{"formula": "ordered In0.5Al0.5As0.25Sb0.75", "sg": "P1, no. 1", "case": "neutral Al antisite on the As site, 32 atoms per supercell, pure elements as reference", "xc": "optB88-vdW", "remark": "doubtful: it includes the strain energy of another functional's geometry", "E_form [eV]": 2.16}